DFT results

ScTaAg8 (P4/m) was studied in WC, where its N(E) within ~0.2 eV of EF equals 0.344 states/eV per atom.

Within PBEsol, ε-FeSi-type nickel monosilicide is found to have a N(E) within ~0.2 eV of EF of 0.332 states/eV per atom.

V5Mo2 (R-3m, No. 166) (at the lattice parameters of Nb5Mo2) was studied in LDA, where its N(E) within ~0.2 eV of EF equals 1.519 states/eV per atom.

C3Si2 (Imm2, No. 44) was studied in HISS, where its N(E) within ~0.2 eV of EF equals 0.111 states/eV per atom.

In the lab, unstrained Ag (Fm-3m) shows a plasma energy of 9.02 eV (Drude fit to optical data) and a plasma energy of 9.2 eV (optical constants). silver (Ag) (ε_biax = +1.5% in the (111) plane) was studied in optB88-vdW, where its N(E) within ~0.2 eV of EF equals 0.270 states/eV per atom, its average vF equals 14.32 10⁵ m/s, its Drude plasma energy ħω_p averaged over directions equals 9.086 eV, its intraband plasma frequency ωp (E ∥ ab) equals 9.053 eV, its c-axis Drude plasma frequency equals 9.154 eV and its product of resistivity and electron mean free path, averaged over directions equals 8.747 10⁻¹⁶ Ω m².

Within vdW-DF-C09, Sc3Se2S2 (C2/m, No. 12) (ε_biax = +1% in the (001) plane) is found to have a N(E) within ~0.2 eV of EF of 0.304 states/eV per atom.

RuIr4 (R-3m, No. 166) was studied in WC, where its N(E) within ~0.2 eV of EF equals 0.909 states/eV per atom.

NbZr3Ga2 (Fmm2, No. 42) was studied in PBEsol (remark: doubtful: the average over energy may be far from the value at the Fermi level itself, and can even change the other way), where its N(E) within ~0.2 eV of EF equals 0.745 states/eV per atom.